monoclinic Cu<sub>2</sub>F<sub>8</sub>Sb [No. 12] was studied in r2SCAN+U, where its current spin polarization equals -100 %.

rhombohedral Ba<sub>6</sub>H<sub>8</sub>S [No. 148] was studied in r2SCAN, where its current spin polarization equals 100 %.

Within r2SCAN+rVV10, monoclinic AgPuRbS<sub>2</sub>Se [No. 11] is found to have a current spin polarization of 28 %.

triclinic La<sub>2</sub>MgO<sub>12</sub>Ru<sub>3</sub>Sr<sub>2</sub> [No. 1] was studied in r2SCAN, where its current spin polarization equals -100 %.

hexagonal perovskite Ba<sub>3</sub>O<sub>9</sub>Ru<sub>2</sub>Yb was studied in r2SCAN, where its current spin polarization equals -100 %.

Within r2SCAN, Na3Ce3TiS8 [R-3m] is found to have a current spin polarization of 100 %.

rhombohedral PaRb<sub>3</sub>S<sub>8</sub>U<sub>3</sub> [No. 166] was studied in r2SCAN+rVV10, where its current spin polarization equals 100 %.

triclinic CNa<sub>2</sub>NiO<sub>7</sub>P [No. 1] was studied in r2SCAN+U, where its current spin polarization equals 100 %.

Within r2SCAN+U+rVV10, Rb2Cu3PaCl12 [C2/m] is found to have a current spin polarization of 98 %.

orthorhombic InRbSe<sub>3</sub>Yb [No. 63] was studied in r2SCAN+rVV10, where its current spin polarization equals 14 %.

Within r2SCAN+U, monoclinic I<sub>8</sub>Pu<sub>2</sub>RbSr [No. 10] is found to have a current spin polarization of 100 %.

the sodium cerium tin chloride Na₂CeSnCl₈ [No. 10] was studied in r2SCAN+rVV10, where its current spin polarization equals -80 %.